Compound	Method	Work of separation [J/m²]	Shortest distance across [Å]	Interface dipole [eV]
tetragonal Ba$_{4}$As$_{2}$O(101)/4H SiC(10$\bar{1}$0), coincidence cell 2	r²SCAN+rVV10	1.37	2.05	-3.10